Simulation summary

According to DFT (LDA), the (100) face of t-hafnia (5.4 Å film) (remark: doubtful: it includes the strain energy of another functional's geometry) has a surface energy per unit area of 2.26 J/m². At the DFT (LDA) level, the (11-20) face of Cd<sub>2</sub>SeTe (space group #160) (6.7 Å film) shows a surface energy per unit area of 0.38 J/m². At the DFT-PBE level, the (001) surface of rock-salt ScS (space group Fm-3m) (12.9 Å film) (remark: doubtful: it includes the strain energy of another functional's geometry) shows a surface energy per unit area of 0.39 J/m². At the DFT-PBEsol level, the (001) face of Ti<sub>2</sub>CrSi<sub>6</sub> (space group #21) (19.3 Å film) (remark: doubtful: it includes the strain energy of another functional's geometry) shows a surface energy per unit area of 2.17 J/m². At the DFT-PBE level, the (010) face of CoFe (space group #67) (6.0 Å film) shows a surface energy per unit area of 2.26 J/m². At the SevenNet-l3i5 (machine-learned potential) level, the (010) face of MnCoP (space group #62) (6.9 Å film) shows a surface energy per unit area of 2.02 J/m². At the DFT (LDA) level, the (100) face of TiMoC (space group #119) (6.3 Å film) (remark: doubtful: it includes the strain energy of another functional's geometry) shows a surface energy per unit area of 2.58 J/m². At the DFT-PBE level, the (001) face of fcc elemental silver (10.4 Å film) shows a surface energy per unit area of 0.82 J/m². Experiment gives Ag (Fm-3m) a mean surface energy of 1.12 J/m² (solid at melting point). According to DFT (LDA), the (110) face of CSi<sub>4</sub> (space group #12) (9.5 Å film) (remark: doubtful: it includes the strain energy of another functional's geometry) has a surface energy per unit area of 1.32 J/m². According to PET-MAD-S 1.6 (machine-learned potential), the (010) surface of TiTaSiGe (space group Cm) (5.3 Å film) has a surface energy per unit area of 1.77 J/m². At the DFT-r2SCAN level, the (11-20) face of InGaP<sub>2</sub> (space group #156) (6.0 Å film) (remark: doubtful: it includes the strain energy of another functional's geometry) shows a surface energy per unit area of 0.71 J/m². According to DFT-PBEsol, the (010) face of In<sub>2</sub>GaAl<sub>2</sub>As<sub>5</sub> (space group #8) (8.3 Å film) has a surface energy per unit area of 0.64 J/m².